Simulation summary

According to r²SCAN, an In atom (bonded to 5 O; 2.49 Å from the defect) at an O vacancy holding one H (charge -1; as H on metal; the missing O was bonded to 2 In and 2 Zn; nearest metals Zn at 2.1 Å, Zn at 2.2 Å, In at 2.5 Å, In at 2.5 Å and In at 3.2 Å) in non-crystalline In-Zn oxide of metal composition In:Zn = 2:1 (remark: such values missed their lab check, which had only other elements; a learned potential made the glass; the structure isn't a minimum in HSE06; it may ionize in a larger cell; metals trap two of the electrons, and in HSE06 such forms are almost never as stable as charge +1; includes a lasting rearrangement of the glass) has a ¹¹⁵In quadrupolar coupling constant C_Q of 242 MHz and a quadrupolar asymmetry parameter η_Q of 0.65.
At the HSE06 on r2SCAN geometries level, an In atom (bonded to 5 O; 3.64 Å from the defect) at an O vacancy (charge +2; the missing O was bonded to 3 In; nearest metals In at 1.9 Å, In at 2.1 Å, In at 3.0 Å, In at 3.6 Å and In at 3.7 Å) in non-crystalline In-Zn oxide of metal composition In:Zn = 5:1 (remark: such values missed their lab check, which had only other elements; a learned potential made the glass; includes a lasting rearrangement of the glass) shows a ¹¹⁵In quadrupolar coupling constant C_Q of 342 MHz.
At the r²SCAN level, an In atom (bonded to 6 O at 2.08 to 2.56 Å) in amorphous In-Ga oxide (In:Ga = 2:1) (defect-free, quenched sample 3) (remark: such values missed their lab check, which had only other elements; a learned potential made the glass) shows a ¹¹⁵In quadrupolar coupling constant C_Q of -182 MHz and a quadrupolar asymmetry parameter η_Q of 0.58.